Relaxed structures from a DFT study of interstitial C near the interface of SiO2 on the polar faces of 4H-SiC (model 3)

They can include metastable forms and reference structures, such as a clean host or a free molecule. Learned potentials proposed many of the starting structures, and made any amorphous part.

A periodic cell (C183H16O124Si238, charge +1, net moment 1 μB), relaxed in HSE06:
561
Lattice="10.6704 11.089 0 -11.524 11.089 0 -0.2774 0.1456 26.3739" pbc="T T T"
C 4.107 4.463 0.634
C 3.317 7.471 0.571
C 3.709 15.585 0.598
C 2.854 18.568 0.572
C 0.025 0.069 0.74
C -0.963 3.016 0.746
C 5.536 9.629 0.709
C -5.59 9.661 0.678
C -0.38 11.14 0.736
C -3.481 11.883 0.652
C 7.604 11.866 0.701
C -6.507 12.605 0.726
C 4.611 12.611 0.699
C 1.537 13.271 0.739
C -1.393 14.107 0.733
C -4.406 14.843 0.704
C 6.722 14.849 0.671
C 0.735 16.312 0.74
C 1.96 2.183 0.788
C 1.159 5.218 0.757
C -1.795 5.964 0.81
C -4.773 6.714 0.759
C 6.308 6.692 0.793
C 0.344 8.166 0.789
C -2.579 8.977 0.83
C -8.715 10.401 0.821
C 2.425 10.407 0.812
C -2.243 17.061 0.793
C -0.128 19.31 0.753
C 8.456 8.942 1.065
Si 3.295 13.837 1.233
Si -1.335 1.278 1.296
Si -2.244 4.245 1.337
Si 2.872 5.732 1.272
Si -6.069 7.948 1.296
Si 5.023 7.931 1.331
Si 2.048 8.649 1.349
Si -6.918 10.879 1.296
Si 4.199 10.878 1.274
Si -1.746 12.351 1.274
Si -4.791 13.101 1.323
Si 6.311 13.118 1.321
Si -7.812 13.828 1.286
Si 0.303 14.575 1.344
Si -2.69 15.318 1.335
Si -5.693 16.055 1.331
Si 5.436 16.071 1.3
Si 2.457 16.821 1.263
Si 0.728 3.502 1.364
Si -0.099 6.455 1.379
Si -3.059 7.204 1.363
Si -0.857 9.443 1.409
Si -3.914 10.189 1.363
Si 7.167 10.184 1.423
Si -0.546 17.483 1.391
Si -3.523 18.277 1.41
Si 1.633 19.732 1.37
Si -1.359 20.58 1.427
Si -9.913 11.63 1.635
Si 1.208 11.627 1.611
C 0.745 3.499 3.247
C -2.243 4.236 3.226
C 2.886 5.728 3.182
C -3.08 7.215 3.24
C -6.089 7.942 3.189
C 5.011 7.935 3.217
C 2.048 8.662 3.244
C -3.931 10.163 3.234
C -6.939 10.881 3.202
C 4.17 10.885 3.193
C -1.792 12.361 3.194
C 9.3 12.366 3.212
C -4.798 13.101 3.207
C 6.299 13.113 3.206
C -7.806 13.841 3.194
C 3.297 13.85 3.158
C 0.32 14.587 3.228
C -2.674 15.32 3.222
C -5.674 16.058 3.214
C 5.436 16.069 3.188
C 2.46 16.817 3.169
C -0.527 17.557 3.245
C 1.6 19.746 3.242
C -0.095 6.459 3.258
C -0.914 9.425 3.283
C 7.155 10.171 3.289
C -3.519 18.274 3.283
C -1.357 20.521 3.297
C -9.917 11.626 3.419
C 1.191 11.63 3.401
Si 2.456 4.003 3.843
Si -3.52 5.475 3.843
Si 4.58 6.211 3.848
Si -4.372 8.433 3.847
Si -3.085 13.587 3.84
Si 8.008 13.601 3.848
Si -6.091 14.335 3.836
Si 5.009 14.347 3.82
Si 2.035 15.086 3.826
Si 4.161 17.303 3.826
Si 0.306 1.795 3.92
Si -0.534 4.739 3.872
Si 1.613 6.945 3.872
Si -1.368 7.697 3.883
Si 6.718 8.428 3.876
Si -7.356 9.164 3.858
Si 3.743 9.168 3.864
Si 0.774 9.882 3.939
Si -2.215 10.649 3.87
Si 8.869 10.661 3.9
Si -5.225 11.379 3.851
Si 5.863 11.394 3.866
Si -8.186 12.131 3.9
Si 2.919 12.134 3.881
Si -0.114 12.875 3.903
Si -0.965 15.814 3.863
Si -3.959 16.544 3.867
Si 1.189 18.026 3.871
Si -1.814 18.787 3.894
Si 0.335 20.974 3.952
C 2.459 4.001 5.739
C -3.522 5.475 5.734
C 4.584 6.214 5.738
C -4.379 8.428 5.736
C -7.365 9.168 5.747
C -5.227 11.378 5.738
C -3.088 13.596 5.733
C 8.007 13.601 5.741
C -6.084 14.339 5.727
C 5.013 14.346 5.716
C 2.035 15.089 5.725
C -0.954 15.83 5.749
C 4.158 17.305 5.72
C 0.317 1.787 5.792
C -0.527 4.741 5.759
C 1.611 6.953 5.762
C -1.378 7.696 5.769
C 6.718 8.426 5.759
C 3.738 9.174 5.757
C 0.763 9.9 5.811
C -2.229 10.646 5.759
C 8.867 10.649 5.78
C 5.867 11.387 5.752
C -8.201 12.13 5.777
C 2.901 12.134 5.765
C -0.107 12.875 5.779
C -3.952 16.554 5.751
C 1.181 18.037 5.755
C -1.805 18.783 5.774
C 0.331 20.986 5.818
Si 5.438 16.072 6.348
Si 0.755 3.515 6.392
Si -2.236 4.244 6.362
Si 2.884 5.722 6.381
Si -0.096 6.467 6.391
Si -3.09 7.2 6.366
Si -6.085 7.934 6.366
Si 5.009 7.935 6.38
Si 2.04 8.67 6.412
Si -0.952 9.415 6.409
Si -3.941 10.146 6.367
Si 7.151 10.15 6.382
Si -6.929 10.89 6.382
Si 4.167 10.894 6.388
Si -9.917 11.641 6.41
Si 1.185 11.641 6.401
Si -1.81 12.37 6.381
Si 9.283 12.376 6.394
Si -4.802 13.106 6.351
Si 6.293 13.114 6.356
Si -7.787 13.861 6.374
Si 3.314 13.861 6.367
Si 0.332 14.601 6.381
Si -2.662 15.326 6.361
Si -5.664 16.067 6.36
Si 2.461 16.807 6.371
Si -0.524 17.553 6.391
Si -3.52 18.284 6.376
Si 1.611 19.755 6.41
Si -1.383 20.503 6.422
C -2.228 4.249 8.239
C -3.085 7.203 8.245
C -6.09 7.932 8.25
C -3.941 10.139 8.25
C -4.804 13.105 8.227
C 6.291 13.109 8.234
C -7.795 13.86 8.249
C 3.305 13.861 8.245
C -2.651 15.334 8.236
C -5.666 16.072 8.238
C 5.433 16.074 8.23
C 0.759 3.514 8.275
C 2.879 5.725 8.267
C -0.091 6.477 8.277
C 5.006 7.934 8.262
C 2.033 8.676 8.297
C -0.952 9.42 8.297
C 7.154 10.141 8.263
C -6.938 10.888 8.258
C 4.159 10.892 8.265
C -9.924 11.642 8.297
C 1.177 11.643 8.293
C -1.807 12.368 8.252
C 9.287 12.37 8.263
C 0.334 14.602 8.266
C 2.454 16.813 8.257
C -0.518 17.563 8.274
C -3.511 18.291 8.253
C 1.605 19.761 8.293
C -1.381 20.508 8.305
Si -3.943 3.754 8.835
Si -4.369 14.84 8.831
Si 2.037 2.282 8.92
Si -0.953 3.004 8.878
Si 4.148 4.488 8.888
Si 1.177 5.24 8.914
Si -1.799 5.98 8.879
Si -4.79 6.712 8.861
Si 6.305 6.712 8.867
Si 3.303 7.439 8.925
Si 0.328 8.197 8.945
Si -2.654 8.914 8.914
Si -5.654 9.655 8.876
Si 5.441 9.658 8.887
Si -8.644 10.401 8.912
Si 2.455 10.402 8.918
Si -0.535 11.146 8.927
Si 10.558 11.147 8.934
Si -3.515 11.869 8.855
Si 7.578 11.872 8.866
Si -6.523 12.624 8.865
Si 4.574 12.626 8.872
Si 1.612 13.372 8.916
Si -1.377 14.09 8.871
Si 3.724 15.578 8.883
Si 0.753 16.327 8.908
Si -2.226 17.067 8.879
Si 2.878 18.526 8.917
Si -0.1 19.284 8.946
Si -3.084 20.004 8.924
C -3.939 3.757 10.695
C -4.783 6.717 10.735
C -3.523 11.858 10.722
C 7.572 11.86 10.733
C -6.535 12.624 10.743
C -1.377 14.082 10.745
C -4.364 14.844 10.688
C -5.21 17.806 10.739
C -0.12 0.067 10.84
C -0.953 2.994 10.752
C 4.139 4.49 10.775
C 1.171 5.244 10.808
C -1.781 5.986 10.761
C 3.294 7.436 10.829
C -2.643 8.905 10.823
C -5.659 9.65 10.755
C 5.439 9.653 10.767
C -8.65 10.407 10.799
C 2.451 10.409 10.81
C -0.544 11.156 10.834
C 4.562 12.626 10.752
C -9.483 13.379 10.823
C 1.614 13.382 10.822
C 3.714 15.581 10.772
C 0.745 16.334 10.804
C -2.208 17.073 10.758
C 2.867 18.524 10.821
C -3.072 19.995 10.832
C 0.334 8.213 10.863
C -0.095 19.3 10.861
Si -2.22 4.25 11.305
Si -5.228 4.989 11.296
Si -4.806 13.111 11.265
Si 6.29 13.113 11.278
Si -2.645 15.337 11.301
Si -5.654 16.075 11.291
Si 0.734 3.519 11.408
Si -3.078 7.161 11.428
Si -6.078 7.921 11.377
Si 5.019 7.922 11.383
Si -3.946 10.138 11.37
Si 7.15 10.141 11.385
Si -6.934 10.892 11.373
Si 4.167 10.894 11.391
Si -9.923 11.651 11.434
Si 1.174 11.653 11.434
Si -1.861 12.384 11.418
Si 9.234 12.385 11.427
Si 0.307 14.61 11.406
Si -3.504 18.248 11.43
Si 2.865 5.705 11.47
Si -0.09 6.483 11.461
Si -9.052 8.7 11.484
Si 2.046 8.701 11.493
Si -0.952 9.441 11.509
Si -7.767 13.87 11.461
Si 3.33 13.872 11.464
Si 2.44 16.795 11.467
Si -0.518 17.569 11.458
Si -1.379 20.53 11.514
C -2.192 4.264 13.126
C -5.247 4.996 13.108
C -4.813 13.09 13.071
C 6.284 13.092 13.086
C -2.619 15.35 13.12
C -5.673 16.081 13.101
C -6.074 7.888 13.247
C -3.962 10.113 13.238
C -6.919 10.887 13.249
C 0.705 3.528 13.285
C 5.025 7.888 13.252
C 7.137 10.116 13.257
C 4.187 10.89 13.274
C -9.923 11.688 13.313
C 1.172 11.691 13.316
C -1.919 12.4 13.34
C 0.274 14.621 13.284
C -3.5 18.199 13.35
C 2.857 5.685 13.422
C -0.065 6.499 13.379
C -3.075 7.113 13.351
C -9.021 8.732 13.414
C 2.078 8.733 13.428
C 9.178 12.4 13.351
C -7.732 13.878 13.436
C 3.363 13.882 13.44
C 2.431 16.776 13.422
C -0.495 17.586 13.375
C -0.949 9.471 13.468
C -1.373 20.559 13.473
Si -5.213 11.422 13.733
Si 0.234 1.807 13.835
Si -2.821 2.666 13.849
Si 4.626 6.145 13.836
Si -4.363 8.359 13.824
Si 6.739 8.356 13.828
Si 5.894 11.429 13.77
Si -0.197 12.9 13.832
Si -3.249 13.75 13.837
Si 4.199 17.238 13.846
Si -0.586 4.772 13.883
Si -3.567 5.274 13.865
Si -7.247 9.168 13.944
Si -8.167 12.121 13.903
Si 2.928 12.124 13.91
Si -5.88 14.395 13.866
Si 5.217 14.4 13.875
Si -1.02 15.863 13.889
Si -3.994 16.358 13.86
Si 2.386 3.922 14.028
Si 1.648 7.007 14.036
Si -1.389 7.693 14.004
Si 3.855 9.166 13.961
Si -2.33 10.672 13.98
Si 8.772 10.671 13.995
Si 1.956 15.016 14.027
Si 1.216 18.098 14.02
Si -1.816 18.781 14.004
Si -10.292 10.004 14.061
Si 0.8 10.007 14.06
C -3.942 3.742 15.088
C -4.368 14.822 15.077
O -5.123 11.621 15.345
O 0.09 1.881 15.446
O 4.84 5.942 15.441
O -4.398 8.262 15.448
O 6.021 11.649 15.386
O -0.356 12.992 15.443
O -0.883 4.85 15.514
O -6.257 5.953 15.456
H -1.411 7.666 15.486
O 6.717 8.248 15.451
O -8.103 11.943 15.524
O 2.985 11.946 15.532
O -1.335 15.949 15.524
H -1.837 18.75 15.486
O -6.876 9.146 15.574
O 4.238 9.129 15.591
O -2.664 10.699 15.61
O 8.453 10.687 15.629
O 2.051 3.646 15.659
O 1.779 7.205 15.674
O -10.078 10.258 15.705
O 0.999 10.267 15.704
O 1.614 14.748 15.658
O 1.329 18.312 15.655
H -3.941 3.74 16.173
H -4.365 14.811 16.16
Si -4.026 11.111 16.406
Si 7.103 11.096 16.45
Si 1.016 2.662 16.507
Si 5.563 8.723 16.478
Si -5.554 8.752 16.469
Si 0.574 13.769 16.503
Si -9.122 11.273 16.583
Si 1.951 11.284 16.581
Si 4.718 6.02 17.035
Si 4.259 17.154 17.049
Si -0.571 4.904 17.098
Si -1.02 16.008 17.109
Si 1.878 6.771 17.232
Si 1.421 17.885 17.21
O 6.301 9.933 17.266
O -4.806 9.957 17.254
O -9.817 12.551 17.322
O 1.259 12.565 17.316
O -3.718 12.349 17.37
O 0.013 3.449 17.501
O 0.601 5.891 17.504
O 3.191 5.884 17.486
O -5.894 7.543 17.485
O 5.25 7.493 17.481
O 7.467 12.271 17.48
O -0.417 14.56 17.507
O 0.139 17.017 17.494
O 2.726 16.993 17.467
O -6.018 15.87 17.69
O -8.363 10.561 17.806
O 2.693 10.569 17.809
O 5.035 15.959 17.779
O -1.756 5.516 18.024
O -2.183 16.594 18.085
O 1.849 7.859 18.432
O 1.402 18.98 18.4
Si -3.942 12.739 18.894
Si 7.133 12.779 18.951
O -4.438 14.276 19.032
O 6.542 14.276 18.968
Si -5.778 15.184 19.13
Si 5.255 15.222 19.192
Si -1.453 6.306 19.434
O -0.568 7.679 19.427
Si -8.477 10.555 19.419
Si 2.553 10.586 19.419
O -0.993 18.782 19.445
Si -1.891 17.417 19.48
O -5.04 11.797 19.636
O -2.516 12.489 19.616
O -7.025 14.273 19.606
Si 0.93 8.24 19.725
O 6.073 11.805 19.704
O 3.989 14.329 19.663
Si 0.513 19.344 19.713
O -9.901 9.86 19.845
O 1.152 9.852 19.835
O 8.517 12.783 19.795
O -7.228 9.634 19.909
O 3.82 9.703 19.922
O -2.903 6.71 19.998
O -3.34 17.852 20.024
O -8.406 12.04 20.073
O 2.585 12.083 20.054
O -5.568 16.395 20.168
O -5.112 5.259 20.305
O -0.659 5.228 20.361
O 5.897 7.974 20.419
O -5.174 7.907 20.538
O -1.136 16.385 20.483
Si -4.799 17.707 20.683
Si -4.302 6.571 20.776
Si -7.638 13.297 20.753
Si 3.353 13.321 20.769
Si -6.272 8.986 21.036
Si 4.783 8.995 21
O 1.386 7.662 21.186
Si -2.335 12.581 21.209
O 0.985 18.742 21.158
Si 5.808 11.746 21.31
Si -5.201 11.754 21.258
Si 8.55 12.918 21.393
O -1.57 13.947 21.488
O -5.469 10.226 21.729
O -6.439 12.7 21.672
O 4.538 12.675 21.674
O -8.587 14.158 21.73
O -1.796 3.337 21.826
Si -0.748 4.567 21.825
O 5.567 10.208 21.76
O 2.384 14.175 21.75
Si -1.173 15.456 21.795
O -1.435 11.434 21.886
O -3.834 12.405 21.853
O -0.986 0.881 22.032
O 3.866 8.109 21.977
O 7.129 12.398 21.995
O 2.769 5.699 22.113
O -7.238 8.189 22.055
O 2.436 16.821 22.083
O -3.963 6.346 22.349
Si 2.516 7.29 22.286
O -4.603 17.447 22.276
Si 2.104 18.396 22.271
O 0.674 4.115 22.417
Si 2.275 4.242 22.612
Si 1.855 15.415 22.639
O 0.237 15.478 22.578
O -2.367 15.959 22.745
O -1.393 5.668 22.804
O -2.55 20.766 23.072
O -2.218 9.445 23.299
Si -3.483 16.937 23.299
Si -2.839 5.957 23.429
Si -1.579 10.925 23.401
Si 9.566 11.159 23.397
O -2.657 18.237 23.787
O 1.646 18.689 23.848
O 2.178 7.634 23.872
O -0.125 11.07 24.095
O -11.166 11.188 24.076
O 2.657 4.135 24.201
O 2.314 15.321 24.206
Si -2.991 19.724 24.204
O -3.259 4.773 24.414
O -2.6 7.178 24.435
O -2.562 11.768 24.357
Si -3.035 8.699 24.467
O -4.641 8.767 24.5
O 8.593 11.727 24.546
O 4.403 8.807 24.644
O 4.888 15.215 24.614
O -4.135 16.284 24.606
O -7.132 9.151 24.7
O 5.974 11.052 24.683
O -5.227 11.251 24.705
O 6.732 13.46 24.683
O -4.118 13.645 24.672
O -6.34 14.913 24.695
O 4.142 6.233 24.766
O 3.715 17.51 24.764
O 7.076 8.784 24.86
Si 3.344 7.625 25.044
Si -7.869 7.741 25.037
H -0.217 18.716 25.041
Si 3.884 4.675 25.131
Si 3.533 15.923 25.105
Si -5.724 9.773 25.194
Si 7.159 12.032 25.226
Si -3.911 12.125 25.162
Si 6.366 14.926 25.187
Si -4.819 14.965 25.238
Si 5.654 9.584 25.276
O -1.777 19.969 25.359
Si -10.694 11.545 25.568
Si 0.407 11.486 25.551
O 0.945 13.059 25.716
O 1.392 2 25.754
O -2.52 9.382 25.824
O -9.382 10.558 25.795
O 1.766 10.559 25.774
C -0.733 19.339 25.774
H -1.206 3.192 26.023
H 0.822 5.352 26.033
H -5.021 6.867 26.039
H -6.79 12.746 26.003
H 4.345 12.739 25.975
H -1.641 14.277 26.01
H 0.405 16.42 26.017
H -2.047 6.125 26.096
H 6.08 6.823 26.075
H 0.057 8.316 26.066
H -2.533 17.202 26.074
